Compound	Symmetry	System	Theory	Result
FeMnCo₂Pt₈	P3̄1m	-	r2SCAN+rVV10	formation enthalpy -0.20 eV atom⁻¹
Ba₂IrCuAl₄	Amm2	-	DFT (PBEsol)	N(E) within ~0.2 eV of EF 0.570 states/eV per atom
P4Se2S3	C2/c	-	r2SCAN+rVV10	electron effective mass m* 0.52 m_e
α-tetrathiafulvalene (C₆H₄S₄)	-	-	r2SCAN+D3(BJ)	lowest optical phonon frequency at Γ (imaginary shown as negative) 39.34 cm-1
Ta2Ag	Fmmm	-	r2SCAN meta-GGA	mean atomic volume 17.7 A^3/atom
BaSeP₂O₈	C2/m	(001) plane strained biaxially by -4.5%	BEEF-vdW	mean atomic volume 13.6 A^3/atom
FeGaO₄	I4₁md	(001) plane strained biaxially by +1.6%	DFT (PBEsol)	magnetization M 0.00 μB/atom
BaLi₂SiS₃Se	P1	-	DFT-LDA	computed smallest valence-to-conduction band gap at the same k-point 2.417 eV
Pt₂In₃	P3̄m1	-	WC	N(E) within ~0.2 eV of EF 0.256 states/eV per atom
Sc₄Po₃Te	Pm3̄m	-	DFT (PBEsol)	N(E) within ~0.2 eV of EF 0.833 states/eV per atom; G_VRH 22.38 GPa; isotropic Young's modulus in the Voigt–Reuss–Hill (VRH) scheme 60.02 GPa; stiffness matrix element C11 148.8 GPa; stiffness matrix element C12 20.04 GPa; stiffness matrix element C44 8.95 GPa
ordered ZrS₁.₅Se₀.₅	Fmm2	under an applied pressure of 8 GPa	vdW-DF	N(E) within ~0.2 eV of EF 0.424 states/eV per atom
HfZrPdS₆	P1	(010) plane strained biaxially by +2%	r2SCAN+D3(BJ)	computed band-gap energy 0.85 eV